Simulation summary

* Na2Mg(SO3)2·2H2O (P-1), (011) surface: r²SCAN+rVV10 surface energy 0.4 J/m²
* (110) AlCoNa2O4 surface (Pc): DFT-r2SCAN (remark: may be polar) surface energy 0.9 J/m²
* (10-14) FeNi2O6Ru surface (R3): r²SCAN+U (remark: may be polar) surface energy 1.3 J/m²
* Hf2Co2H (Cmce), (001) surface: DFT-PBEsol surface energy 2.0 J/m²